Computed values

B2 MnPd [Pm-3m], +1.5% biaxial strain in the (001) plane; SevenNet-l3i5 (machine-learned potential); E_strained − E_unstrained 0.281 meV/atom; half-trace of the in-plane stress tensor (compression negative) 0.318 GPa
Li3Al2Bi2 [C2/m], cell parameters taken from Li3Al2Sb2; PBEsol; mean distance to the closest neighbouring atom 2.690 Å; ⟨d⟩ from the Bi site to its 8 NNs 2.892 Å
glaserite-type Na3FeP2O8; PBE+U; E_form -2.50 eV atom⁻¹
TaWS4, sheet, +2.4% biaxial strain in its plane; PET-OMat-S (machine-learned potential); E_strained − E_unstrained 17.38 meV/atom; mean in-plane 2D stress (positive = tensile) 3.531 N/m
AgInMo2O8 [I-4]; PBE; lattice parameter a 5.165 Å; unit cell dimension c 11.46 Å; mass density 5.893 g/cc; mean distance to the closest neighbouring atom 1.897 Å
Y2PtZn [P4/mmm], -0.5% (001) biaxial strain; BLYP; average volume per atom 22.6 A^3/atom
RuCo3 [Pm-3m]; PBE; bulk modulus K 211 GPa
Cs3CuF5 [P4/mbm]; r2SCAN; mass density 4.592 g/cc; mean distance to the closest neighbouring atom 2.368 Å; lattice parameter a 7.803 Å; unit cell dimension c 6.619 Å; ⟨d⟩ from the Cu site to its 4 NNs 1.876 Å